Computed values

r²SCAN predicts that Be-doped BAs (F-43m, 5.7×10²⁰ cm⁻³, 1.56% of B sites substituted) (periodic array of neutral dopants, at the undoped r2SCAN lattice, site symmetry -43m) (remark: not checked against measurements) has an avg. NN bond length at the Be atom of 2.129 Å, a shift of Be away from its nominal lattice site of 0.00 Å and an average bond length of the replaced host atom before doping of 2.072 Å.